With r2SCAN meta-GGA, we obtain for a Ga dangling bond with three N back-bonds and added OH near the SiO2 interface on the polar faces of GaN (depth 0.6 Å in the GaN, Ga-polar (0001) face against SiO2, interface 1) (remark: one site in one model; one charge is only metastable; a lower structure may be missing; the passivant also bonds to other atoms; its depth differs with its charge; the same calculation in HSE06 missed its lab check) a transition level above valence band of GaN (+2/+1) of -0.79 eV and a transition level above valence band of GaN (+2/0) of -0.64 eV.